Cd4SbAs3Br4 [Cm] / r²SCAN+D3(BJ) (remark: doubtful: it relaxed to a cell whose proportions differ from the given one's by over 8%) / harmonic mean of the directional hole effective masses 0.936 m₀ / G_Hill 11.31 GPa / Young's modulus (Voigt–Reuss–Hill average) 26.98 GPa / highest Γ-point phonon frequency of the simulation cell 264.8 cm⁻¹ / ν_VRH 0.193 / polycrystalline P-wave velocity 2.414 km s⁻¹
Sr₂TlGa₃P₄ [Cm] / DFT-HSE06 / harmonic mean of the directional hole effective masses 0.131 m₀ / energy of mixing ΔE_mix (reference states: SrGa₂P₂ and SrTl₂P₂, both in space group R3̄m) 12.14 meV/atom
Cs₂Rb₂Li₂BiSb [Pm] / WC (remark: doubtful) / harmonic mean of the directional hole effective masses 1.778 m₀
MgZn₅SSe₅ [Pm] / DFT-PBEsol / harmonic mean of the directional hole effective masses 0.274 m₀ / G_Hill 26.17 GPa / Young's modulus (Voigt–Reuss–Hill average) 69.03 GPa / ν_VRH 0.319 / polycrystalline P-wave velocity 4.523 km s⁻¹
Pb₂HfZrO₆ [P1] / DFT (LDA) / harmonic mean of the directional hole effective masses 0.791 m₀
K₂MgZn₂Se₄ [C2/m] / DFT-r2SCAN (remark: doubtful) / harmonic mean of the directional hole effective masses 1.026 m₀
H2Pb2Se2BrCl [Cm] / rVV10 / harmonic mean of the directional hole effective masses 0.806 m₀ / highest Γ-point phonon frequency of the simulation cell 2268 cm⁻¹
CsBaCO₃F [P6̄m2] / vdW-DF-cx (remark: doubtful) / harmonic mean of the directional hole effective masses 3.711 m₀
Ca4As2BrI [R-3m] / DFT-r2SCAN / harmonic mean of the directional hole effective masses 0.654 m₀
Sn₃Ge₃Se₄Te₂ [Cm] / DFT-r2SCAN (remark: doubtful) / harmonic mean of the directional hole effective masses 0.141 m₀
Cs2Na2Cd2Te3Se [C2] / optB88-vdW / harmonic mean of the directional hole effective masses 0.375 m₀
SnPb4S2Te3 [Cm] / optB86b-vdW / harmonic mean of the directional hole effective masses 0.121 m₀